{"compound": "hydroxylated (-111) surface of monoclinic HfO2 with terminal and bridging OH coverages of 2.3 and 2.3 nm⁻², respectively", "system": "tetrakis(ethylmethylamido)hafnium adsorbed, in-plane cell area 1.31 nm²", "method": "HSE06-D3(BJ)//r2SCAN+rVV10", "remark": "not checked against measurements", "molecular E_ads, negative for exothermic adsorption [eV]": -2.63}